Task: estimate the DFT (PBEsol) result for Ni<sub>5</sub>GeSi [P4/mmm, #123] (remark: without LO-TO splitting).
Answer: top optical phonon 417 cm⁻¹

Task: estimate the r2SCAN meta-GGA result for CaMoF6 [R-3m].
Answer: density of states within about 0.2 eV of the Fermi level 0.718 states/eV per atom, spin polarisation near the Fermi level 100 % and largest spin moment on one atom 1.739 μB